When S substituting for Sb (site 4 of 4) in HgGa4Sb4Se (space group Cm) (1 in 12) is calculated with r2SCAN+SOC (remark: doubtful: it includes the strain energy of another functional's geometry), the substitution energy E_sub is 0.27 eV. When an As dopant on a Te site (site 1 of 2) in Cd2Hg2SeTe3 (space group Pmm2, no. 25) (1-in-12 replacement) is calculated with r²SCAN, the substitution energy E_sub is 1.18 eV. When a Cd dopant on an Ir site in L12 Ir3Nb (1-in-24 replacement) is calculated with SevenNet-0 (machine-learned potential), the substitution energy E_sub is 1.52 eV. When a Bi dopant on a Sb site (4-fold site) in GeNi4Sb3Y2 (space group P-4m2, no. 115) (1-in-12 replacement) is calculated with SCAN+rVV10 (remark: doubtful: it includes the strain energy of another functional's geometry), the substitution energy E_sub is 1.08 eV. When a Ni dopant on a Rh site in RhSi2 (space group C2/m, no. 12) (1-in-12 replacement) is calculated with GGA-PBEsol, the substitution energy E_sub is 0.40 eV. When a Zn dopant on a Si site in Ba3O5Si (space group I4/mcm, no. 140) (1-in-4 replacement) is calculated with r²SCAN, the substitution energy E_sub is 8.86 eV. When a Sn dopant on a Sc site in In3S6Sc (space group P21/m, no. 11) (1-in-4 replacement) is calculated with r2SCAN+rVV10, the substitution energy E_sub is 4.65 eV. We ran r2SCAN+SOC on Te substituting for Se (site 2 of 7) in Be3Cd2Zn2Se7 (space group Cm) (1 in 21) (remark: doubtful: it includes the strain energy of another functional's geometry) and found that its substitution energy E_sub is 0.60 eV.